RPBE ΔSCF on r²SCAN+rVV10 geometries run on bare Rh(111), W atom (bonded to 6 Cl, and to Rh of the surface) of intact adsorbed WCl6, coverage 1.01 per nm² (remark: not checked against measurements; at best metastable, as a reacted form is lower; less sure for a transition metal in a compound) finished: XPS chemical shift of W 4f7/2 vs. W bonded to 6 Cl in WCl6(g) (adsorbate-free surface work function added) = -5.24 eV
PBEsol on HSE06 geometries run on amorphous HfO2 on amorphous In3GaZn2O8, interstitial H (charge +1; 6.2 Å into the amorphous In3GaZn2O8 from the interface; nearest its centre are H at 0.0 Å, O at 1.0 Å and O at 1.4 Å) in a stack (remark: atoms' shifts narrowly missed their lab check; one small model of the interface) finished: initial-state O 1s BE with the defect minus that without it, for one atom 2.7 Å from the defect center = 0.17 eV, initial-state Zn 2p BE with the defect minus that without it, for one atom 3.0 Å from the defect center = 0.23 eV, defect-induced O 1s BE shift without final-state effects (mean of 2 atoms 3.2 Å from the defect center, lower signed value of the 2 site types there) = 0.09 eV, initial-state ΔBE(O 1s) due to the defect (single atom, higher ΔBE of 2 site types 3.2 Å from defect center) = 0.17 eV, initial-state contribution to the defect-induced O 1s binding-energy shift ΔEB of an individual atom 3.7 Å from the defect center (algebraically lower of 2 distinct shifts at that distance) = 0.05 eV, initial-state ΔBE(O 1s) due to the defect (single atom, higher ΔBE of 2 site types 3.7 Å from defect center) = 0.18 eV
r2SCAN run on wurtzite GaN (P63mc), Al on Ga's site next to B on Ga's site, charge +1, Cs symmetry, local vibrational mode: the 5th highest of 10 found about its light atoms, in a phonon gap (remark: its lab check passed, but had no case like this; further local modes may be missing) finished: isotopic shift Δν in the harmonic approximation (¹⁰B relative to ¹¹B at the B atom of the defect) = 0.2 cm⁻¹, ν_harm(¹⁵N) − ν_harm(¹⁴N) for substitution of one N at a distance of 1.88 Å from the defect Al = -4.9 cm⁻¹
r²SCAN on HSE06 geometries run on monoclinic HfO2, Ag in an interstitial position (Ag_i), charge 0, spin 1/2, about C1 symmetry, nucleus: O with 4 Hf at 2.06 to 2.38 Å and 1 Ag at 2.32 Å, 2.32 Å from the atom with the most spin (remark: this charge is never the stable one; in a test radical the isotropic part was over 25% off the all-electron value) finished: Fermi contact hyperfine coupling a_iso of ¹⁷O = -48.2 MHz, A_dip(¹⁷O) (A∥ = A_iso + 2A_dip) = -8.96 MHz
rev-vdW-DF2 run on SnSSe/SnSe2 heterobilayer (SnSSe on top, ordered Se-Sn-S from the bottom) at the midpoint between the AbC AbC and AbC BcA stackings, stacking written from the bottom layer up, anion sites capitalized, lattice mismatch fully accommodated by strain (remark: not checked against measurements) finished: potential step (top vacuum minus bottom vacuum) = -329.2 mV
r²SCAN ΔSCF on r²SCAN+rVV10 geometries run on hydroxylated monoclinic ZrO2(-111) surface (4.5 bridging OH/nm²), surface Zr atom (bonded to 6 O, and to S of the adsorbate; 1.3 Å below the adsorbate-free surface's top heavy atom) beside intact adsorbed BuSH, adsorbed at a surface density of 0.75 × 10¹⁴ per cm² (remark: its lab check passed, but had no case like this; at best metastable, as a reacted form is lower; a bond of the surface opens; less sure for a transition metal in a compound) finished: Zr 3d5/2 relative binding energy (substrate line set to zero) = 0.14 eV, initial-state contribution to the substrate-referenced zirconium 3d5/2 binding-energy shift = 0.17 eV, ΔBE_final(Zr 3d5/2) vs. substrate peak = -0.03 eV
r²SCAN + T-matrix and Boltzmann transport run on beta-N4Si3, N-site Se (Se_N), site: N 2c (3-fold axis), charge state: -1, 1E20 defects/cc, w/o free-carrier scattering, directional avg. (remark: this method missed its lab check on dopants that give free carriers; the defect's scattering is probably a little low; may not be converged in the phonon mesh; this method makes the pure crystal's conductivity far too high) finished: κ_lat at 300 K with the defect modeled as a pure force-constant perturbation = 108 W/mK
transition-state theory on r²SCAN+rVV10 run on amorphous SiO2 (OH/Si = 1/6, modeled as Si36O75H6), reaction Si-O + CH3OH → Si-OCH3 + H-O of one molecule with one Si-O bond, for one representative 1.61 Å Si–O bond, attacked Si coordinated by 4 O, leaving O by 2 Si, Si–O–Si angle 156° (remark: not checked against measurements; the glass is a bond-switching model; no tunnelling or back reaction) finished: log10 of the frequency factor in s⁻¹ at 25 °C, zero-point term included = 14.4, common logarithm of the rate constant in s⁻¹ at T = 400 °C, given a molecule neighboring the bond = -1.7, log₁₀ of the pseudo-first-order rate constant per bond in s⁻¹, in equilibrium with gas at 1 bar and 400 °C = -7.4, log10 of the frequency factor in s⁻¹ at 400 °C, zero-point term included = 13.3, common logarithm of the rate constant in s⁻¹ at T = 900 °C, given a molecule neighboring the bond = 4.4, log₁₀ of the pseudo-first-order rate constant per bond in s⁻¹, in equilibrium with gas at 1 bar and 900 °C = -2.4
HSE06-D3(BJ)//r²SCAN+rVV10 run on α-PdCl2(110), reaction Pd* + 2 Cl* + HI(g) → Pd vacancy + PdClI(g) + HCl(g) at a top Pd atom (originally bonded to 4 Cl), 1.55 nm² surface cell (remark: r2SCAN+rVV10 missed its lab check on which materials etch; another spin state is close in energy) finished: overall reaction energy per atom removed = 5.05 eV
harmonic transition-state theory on RPBE//rev-vdW-DF2 run on surface IrCl(CO)3 splitting into IrCl(CO)2 and CO, all adsorbed, on Al/Ir-terminated IrAl(110) precovered with 7.8 H per nm², surface cell area 1.02 nm² (remark: the layer rearranges into a higher form than its reference, and a lower one may exist; may be too fast, as any rise to the separated fragments isn't counted; further bonds break past the saddle) finished: log10 γ (reaction probability per gas-phase collision with the surface, no blocking by the layer, 300 °C) = 0.0
HSE06-D3(BJ)//r²SCAN+rVV10 run on chlorine-passivated germanium (001) surface with 2×1 periodicity, reaction Si2H6(g) + Cl* → SiH3* + SiH3Cl(g) (exchange with a surface group; the two bonds swap partners) at a surface Sn atom next to Ge, 2.56 nm² surface cell (remark: not checked against measurements) finished: forward reaction barrier from the adsorbed state = 1.98 eV, transition-state energy relative to the separated reactants = 1.56 eV, reverse activation energy from the adsorbed products = 2.45 eV, overall kinetic barrier for reaction and desorption (largest cumulative climb between any state and a later one) = 1.98 eV
ωB97M-V//ωB97X-D3(BJ) run on gaseous Pt(CO)2(NMe3), name: dicarbonyl(trimethylamine)platinum finished: energy change of the cation on relaxation from the neutral geometry = -1.05 eV
HISS run on diamond cubic Si (Fd-3m), Au on Si's site next to N on Si's site, net spin 1 μB at charge +1 and 2 μB at charge 0 (remark: the spin is unsure; such barriers missed their lab check, and real ones can be far lower) finished: Marcus activation energy for electron capture by the defect in charge state +1 = 1.91 eV, Marcus barrier height for hole trapping at the defect with charge 0 = 0.03 eV
ωB97M-V/C-PCM//B3LYP-D4 run on the aqueous cleavage of the Sc-N bond of Sc(OH)F(H2O)-NHSc(OH)2(H2O) (a cluster model of ScN) by H2O2 (keeping its O-O bond), 3 further explicit waters, etchant at 1 mol/L, a path on which the metal first binds the new group (remark: this method missed its lab check; the change with temperature is unreliable; the metal has fewer neighbors than in many solids, so may react far more easily than its film; the metal may hold too few waters; ωB97M-V's barriers on metals are below measured ones; forms with a further bridge, which can be much lower, were left out) finished: log10 of the reaction rate per bond in 1/s from the Eyring equation at 80 °C with 1 M etchant = 5.1
RPBE run on N migration along the hcp Ru (20-21)[1-210] symmetric tilt GB (remark: the same calculation in r2SCAN missed its lab check) finished: energy of the segregated solute minus that at its most stable site in bulk Ru = -1.16 eV
rev-vdW-DF2 run on ClF3 adsorbed on the bare (111) facet of Al, coverage 0.91 per nm², reacted: split into Cl (on Al) and 3 × F (on Al), 3 Cl-F bonds opened (remark: the same calculation in r2SCAN+rVV10 missed its lab check) finished: E_ads for reactive adsorption from the gas phase (negative if exothermic) = -12.38 eV
r2SCAN run on a-InGaZnO (In:Ga:Zn = 10:1:1), O atom (bonded to 4 In; 3.11 Å from the defect) at an O vacancy holding one H (charge +1; as H on metal; the missing O was bonded to 1 In, 1 Ga and 1 Zn; nearest metals Ga at 1.8 Å, Zn at 2.0 Å, In at 2.2 Å, In at 3.3 Å and In at 3.7 Å) (remark: such values missed their lab check; a learned potential made the glass; the structure isn't a minimum in HSE06) finished: ¹⁷O quadrupolar coupling constant C_Q = -1.56 MHz, asymmetry parameter of the nuclear quadrupole interaction = 0.34
r2SCAN run on rock salt Al0.67Sc0.33N with Zn on 4.17% of the cation sites and Hf on 4.17% of the cation sites, stress-free, one quasi-random Al28Sc16Hf2Zn2N48 cell (remark: the same calculation in r2SCAN+rVV10 missed its lab check) finished: relative energy (wurtzite phase = 0) = 138.2 meV per formula unit
HSE06 run on hydrogen interstitial near the heterointerface of an amorphous ZrO2 film on amorphous Al2O3, amorphous ZrO2 layer, 5.8 Å away from interface 2, bonded to 1 oxygen when the charge is +1 and to 2 zirconium when it is -1 (remark: one site in one model; the H stays a proton, with its electrons on the stack's own atoms; its depth differs with its charge; this method missed its lab check) finished: spacing of the (q/q−1) and (q+1/q) charge transition levels, U_eff = ε(q/q−1) − ε(q+1/q), at q = 0 = -2.07 eV
LDA run on a (111) superlattice of perovskite SrZrO3 and BaZrO3, 1 and 1 cation planes in turn, stress-free, space group Pmn21, pseudocubic axes a ≤ b ≤ c, single domain at 0 K and fixed strain (remark: not checked against measurements; the cell is polar, so this may be a frozen ferroelectric's response) finished: lowest eigenvalue of ε(0) = 33.1, median eigenvalue of the static permittivity tensor εs = 37.4, maximum static dielectric eigenvalue ε_max = 40.6
rev-vdW-DF2//r²SCAN+rVV10 run on 4H-SiC(0001), with one OH on each top Si atom, reaction O-H* + TiCl4 → O-TiCl3* + HCl (first ligand exchange), 0.98 nm² cell (remark: not checked against measurements; on the hexagonally stacked one of this polytype's two terraces) finished: ΔE_ads of the pre-reaction complex (negative when bound) = -0.37 eV, final-state energy with the by-product desorbed, referenced to the isolated reactants = -0.11 eV, reaction energy at the best site found, after byproduct desorption and relative to the separated reactants = -0.34 eV, reaction energy ΔE from non-interacting reactants to adsorbed products, desorption not included = -0.44 eV, desorption energy E_des of the gaseous product = 0.33 eV
r²SCAN+rVV10 run on α-cristobalite SiO2(101) surface with 4.9 single silanol groups/nm², reaction O-SiHMe2* + NH3 → O-SiMe2(NH2)* + H2 (co-reactant's ligand exchange; following O-H* + SiH2Me2 → O-SiHMe2* + H2; the grafted Si is bonded to one O of the surface), 1.63 nm² supercell finished: saddle-point distance R(Si···N) of the bond formed in the reaction = 1.88 Å, saddle-point distance R(H···O) of the bond formed in the reaction = 1.72 Å, hydrogen-hydrogen distance at the transition state for the bond the reaction forms = 1.11 Å, saddle-point distance R(N···H) of the bond broken in the reaction = 1.05 Å, saddle-point distance R(O···H) of the bond broken in the reaction = 1.12 Å, saddle-point distance R(Si···H) of the bond broken in the reaction = 2.03 Å
rev-vdW-DF2 on r²SCAN+rVV10 geometries run on non-crystalline LaAlO3, reaction Al-O + HF → Al-F + H-O of one molecule with one Al-O bond, for cleavage of one typical 1.77 Å bond between the Al under attack (bound to 4 O) and the departing O (bound to 1 Al and 3 La, at 98°, 101° and 139° to that bond) (remark: the same calculation in r2SCAN+rVV10 missed its lab check on reaction energies; a learned potential made the glass; other bonds change too; the search is unsure in glasses with a metal; the molecule falls apart with no barrier; the attacked bond doesn't fully break; includes a lasting rearrangement of the glass) finished: reaction energy relative to the gas-phase molecule and the pristine glass (negative = exothermic) = -0.02 eV
G0W0@ωB97X-D3(BJ)//ωB97X-D3(BJ) run on gaseous TaO2(OH), name: hydroxodioxotantalum (remark: not checked against measurements) finished: EB of occupied level 1 (numbered from the HOMO, degenerate levels grouped) = 10.4 eV, EB of occupied level 2 (numbered from the HOMO, degenerate levels grouped) = 11.3 eV, EB of occupied level 3 (numbered from the HOMO, degenerate levels grouped) = 11.6 eV, EB of occupied level 4 (numbered from the HOMO, degenerate levels grouped) = 11.9 eV, EB of occupied level 5 (numbered from the HOMO, degenerate levels grouped) = 12.5 eV, EB of occupied level 6 (numbered from the HOMO, degenerate levels grouped) = 12.9 eV
RPBE//rev-vdW-DF2 run on elementary step SiH2I2* → SiHI2* + H* on the Co/Si-terminated CoSi(100) surface precovered by 2.6 acac nm⁻², 1.56 nm² cell, acac: acetylacetonate finished: reverse reaction barrier with respect to separately adsorbed products = 0.14 eV, saddle-point energy with respect to the gaseous reactant = 0.36 eV
r2SCAN run on HfN (Fm-3m, cubic), bound Cl–vacancy pair, with the vacancy on the Hf site,, Cl with 6 N and 4 Hf neighbors (remark: not checked against measurements; the small cell strains the interstitial, raising its energy) finished: binding energy Eb between the vacancy and the Cl interstitial (zero-point vibrations omitted, positive if binding is favourable) = 3.89 eV, binding energy Eb between the vacancy and the Cl interstitial (zero-point vibrations included, positive if binding is favourable) = 3.90 eV
binary-encounter-Bethe (BEB) theory on G0W0 levels//ωB97X-D3(BJ) run on gaseous SiCl3(hfac), name: trichloro(hexafluoroacetylacetonato)silane (remark: not checked against measurements) finished: total cross section for ionization by electron impact at 12 eV = 0.106 Å², total cross section for ionization by electron impact at 15 eV = 1.70 Å², total cross section for ionization by electron impact at 20 eV = 6.59 Å², total cross section for ionization by electron impact at 30 eV = 15.7 Å², total cross section for ionization by electron impact at 50 eV = 25.0 Å², total cross section for ionization by electron impact at 70 eV = 28.2 Å²
RPBE//rev-vdW-DF2 run on the reaction RuCl2(CO)* → RuCl(CO)* + Cl* on Al/Ru-terminated RuAl(110) finished: Ea from the adsorbed reactant = 0.13 eV
r²SCAN on r²SCAN+rVV10 geometries run on free-standing rutile (P42/mnm) GeO2(110) slab with 6 cation layers, 2×1 lateral cell (36 Å²), no adsorbates, 2 substitutional La at Ge sites and 1 V_O, dopants in the subsurface cation layer (remark: the same calculation in r2SCAN+rVV10 missed its lab check) finished: segregation energy relative to the film center (negative if favorable) = -0.050 eV per La
r2SCAN run on Al2Au (Fm-3m, cubic), Al-site Sc (Sc_Al), element-rich limits at μi = μi(pure element) or where a vacancy formation energy reaches zero, other compounds neglected (remark: not checked against measurements) finished: heat of solution of bulk scandium at the Au-rich limit = -0.90 eV, heat of solution of bulk scandium at the Al-rich limit = -0.17 eV
r2SCAN run on Si2N2O (Cmc21), O on N's site, net spin 0 μB at charge -1 and 1 μB at charge -2, in a metastable form at charge -2 (remark: one charge is never the lowest (negative U); one charge would lose its carrier to a band; such values missed their lab check) finished: structural relaxation energy of the q = -1 state from the atomic positions of the q = -2 state = 1.83 eV, Huang–Rhys factor on the q = -1 potential energy surface, starting from the q = -2 structure = 49, effective phonon energy ħΩ in charge state -1, along the -1/-2 configuration coordinate = 34 meV, effective phonon energy ħΩ in charge state -2, along the -1/-2 configuration coordinate = 29 meV, PL FWHM (0 K, hole capture, initial charge -2) = 0.64 eV
rev-vdW-DF2 run on bond-breaking step IrF6* → IrF5* + F* on aluminum-precovered iridium (211), 3.7 Al nm⁻², surface cell area 1.09 nm² (remark: the surface itself rearranges) finished: dTS(Ir-F), breaking bond = 2.21 Å, magnitude of the imaginary frequency at the transition state in the rigid-slab approximation = 35 cm⁻¹, Q_ads^TS (Bader, net) = -2.49 e, ΔE_ZPE‡ for the forward reaction = -0.01 eV